Computed values

non-passivated silicon(111)-(2×2) bearing adatoms and rest atoms, etch step NF3(g) → F (on 1 Si) + NF2 (on 1 Si) (NF3 breaking its N-F bond), in-plane supercell area: 1.54 nm2 by r2SCAN+rVV10 → r(F-N) at the TS, bond broken 1.62 Å, minimum possible magnitude of the TS imaginary frequency 370 cm-1